Simulation summary

- tetragonal Al5Rh2Hf(100) slab (I4/mmm, tetragonal), 4.1 Å slab: HSE density of states within about 0.2 eV of the Fermi level 0.621 states/eV per atom
- hexagonal AlTi4SiN2(11-20) slab (P-6m2, hexagonal), 7.4 Å slab: LDA density of states within about 0.2 eV of the Fermi level 0.641 states/eV per atom